- glassy InGaZnO<sub>4</sub>, H atom (neighbours Zn at 1.57 Å (which has 2 O), Zn at 1.82 Å (4 O); nearest O at 2.77 and 2.91 Å) at an O vacancy holding one H (charge +1; as H on metal; the missing O was bonded to 1 Ga and 2 Zn; nearest metals Zn at 1.8 Å, Zn at 2.6 Å, Ga at 3.5 Å, Zn at 3.6 Å and Zn at 3.6 Å): HSE06 on r²SCAN geometries (remark: such values missed their lab check, which had only other elements; a learned potential made the glass; includes a lasting rearrangement of the glass) nuclear quadrupole coupling constant C_Q of ²H 0.071 MHz, asymmetry parameter of the nuclear quadrupole interaction 0.37